DFT results

| Crystal | Symmetry | Case | Theory | Remark | Magnetic moment per atom [μB per atom] |
|---|---|---|---|---|---|
| V2MoBaO8 | P-3m1 | - | TASK | - | 0.17 |
| MoMnSe4 | C2/m | - | rev-vdW-DF2 | - | 0.31 |
| VMoCu14 | Imm2 | - | SOGGA | - | 0.13 |
| Co4P6N12S | I-43m | - | TASK | not the ground state | 0.52 |
| MoAlOF2 | P4/mmm | on the lattice of MoInOF2 | MS0 | doubtful | 0.22 |
| CrRuSb2 | Pmc2_1 | - | r2SCAN meta-GGA | - | 0.80 |
| Mn2TmGe2 | I4/mmm | - | HSE03 | - | 1.85 |
| Co2YSb2 | I4/mmm | - | r2SCAN-L | - | 0.32 |
| MnCoZrSi2 | I-4m2 | - | r2SCAN meta-GGA | - | 0.90 |
| Al2U | Fd-3m | - | HISS | - | 1.06 |
| OsCoBa2O6 | I4/mmm | - | DFT (PBEsol) | not the ground state | 0.39 |
| Pd8Cr | I4/mmm | AFM, alternating (110) planes | rVV10 | - | 0.00 |